[r2SCAN meta-GGA] Au₄AlSn (C2/m, No. 12): 5d-projected local density of states at the Fermi level per eV per gold atom = 0.069, 3p-projected local density of states at the Fermi level per eV per aluminum atom = 0.27, 5s-projected local density of states at the Fermi level per eV per tin atom = 0.089, 5p-projected local density of states at the Fermi level per eV per tin atom = 0.38